Simulation summary

TiSi2 (space group No. 70), Cr_Si, a < b < c axis setting; r2SCAN + defect scattering theory (remark: not checked against measurements; it's magnetic in only some functionals); orientationally averaged specific residual resistivity (dilute limit): 28.2 μΩ cm per at.%; dρ_0,a/dc (c → 0): 25.7 μΩ cm per at.%; Δρ_0,b/c in the dilute limit: 28.6 μΩ cm per at.%; specific residual resistivity along the c axis (dilute limit): 30.2 μΩ cm per at.%